Calculated properties

Q: What does r2SCAN give for C3Li2N3NaO3 [No. 8] (remark: doubtful: it includes the strain energy of another functional's geometry)?
A: The formation energy referenced to the R3m phases of NaNCO and LiNCO is 6.658 meV/atom.

Task: estimate the SCAN result for Na2LiN3C3O3 [Cm] (remark: doubtful: it includes the strain energy of another functional's geometry).
Answer: formation energy referenced to the R3m phases of NaNCO and LiNCO 7.004 meV/atom